The 17 O atoms (those within 4 Å of the defect) at an O vacancy with one H 2.5 Å away (charge -1; as H on metal; the missing O was bonded to 2 In, 1 Ga and 1 Zn; the metals nearest to the vacant site are In at 1.8 Å, In at 1.9 Å, In at 2.7 Å, In at 3.3 Å and Ga at 3.6 Å) in a-InGaZnO (In:Ga:Zn = 5:1:3) was studied in r2SCAN (remark: not checked against measurements; a learned potential made the glass; it may ionize in a larger cell; metals trap two of the electrons, and in HSE06 such forms are almost never as stable as charge +1; without the cell's charged background, about 0.2 eV higher per unit of positive charge), where its average defect-induced change in the initial-state O 1s binding energy of the same atoms equals -0.11 eV.
Within r2SCAN, the 14 O atoms (those within 4 Å of the defect) at an O vacancy holding one H (charge -1; as H on metal; the missing O was bonded to 2 In and 2 Zn; nearest metals In at 2.0 Å, Zn at 2.0 Å, In at 2.1 Å, Zn at 2.3 Å and Ga at 3.4 Å) in a-InGaZnO (In:Ga:Zn = 2:1:2) (remark: not checked against measurements; a learned potential made the glass; it may ionize in a larger cell; metals trap two of the electrons, and in HSE06 such forms are almost never as stable as charge +1; without the cell's charged background, about 0.2 eV higher per unit of positive charge) is found to have an average defect-induced change in the initial-state O 1s binding energy of the same atoms of -0.13 eV.
The 10 O atoms (those within 4 Å of the defect) at an O vacancy (charge 0; the missing O was bonded to 2 In and 1 Ga; nearest metals In at 1.6 Å, Ga at 1.7 Å, In at 2.4 Å, Zn at 3.3 Å and In at 3.6 Å) in a-InGaZnO (In:Ga:Zn = 5:1:6) was studied in r2SCAN (remark: not checked against measurements; a learned potential made the glass; it may ionize in a larger cell), where its average defect-induced change in the initial-state O 1s binding energy of the same atoms equals -0.06 eV.
The 12 O atoms (those within 4 Å of the defect) at an O vacancy holding one H (charge +1; as H on metal; the missing O was bonded to 2 Ga and 1 Zn; nearest metals Ga at 1.8 Å, Zn at 2.1 Å, Ga at 2.7 Å, Ga at 3.6 Å and Ga at 3.6 Å) in gallium zinc oxide (amorphous, 2 Ga per 1 Zn) was studied in r2SCAN (remark: not checked against measurements; a learned potential made the glass; without the cell's charged background, about 0.2 eV higher per unit of positive charge), where its average defect-induced change in the initial-state O 1s binding energy of the same atoms equals 0.21 eV.